Calculated properties

DFT-HSE06 predicts that PbTi3O7 (P21/m) has a theoretical band gap E_g of 3.41 eV.
DFT-r2SCAN gives YZr2Pd9 (P4/mmm) a magnetic moment per atom of 0.00 Bohr magnetons per atom.
r2SCAN+rVV10 predicts that a neutral Se vacancy in Na2Sn2Se3 (I213) has a net moment change per monovacancy (ΔM_vac) of 0.00 Bohr magnetons.
DFT-r2SCAN predicts that the (11-22) surface of Hf5Sb3 (P63/mcm, no. 193) has a work function Φ of 3.73 eV.
DFT-r2SCAN gives KPd4Sn2 (I4/mcm) a cell volume per atom of 20.4 Å³ per atom.
r2SCANh gives Ti3Zn2O8 (P63mc, no. 186) a theoretical band gap E_g of 3.70 eV.
DFT-r2SCAN predicts that LiGe2P3 (Cmc21, no. 36) has a volumetric mass density of 3.30 g/cc, a signed distance to the hull of all other phases (positive above) of 34 meV per atom and a cohesive energy of the solid of 3.47 eV/atom.
DFT-r2SCAN gives the (010) surface of CaYO4 (Cm, no. 8) (remark: a learned potential puts a cut that couldn't be used 0.30 J/m² lower) a CBM depth below vacuum (semi-local functional) of 4.66 eV and an ionization potential (semilocal DFT) of 5.21 eV.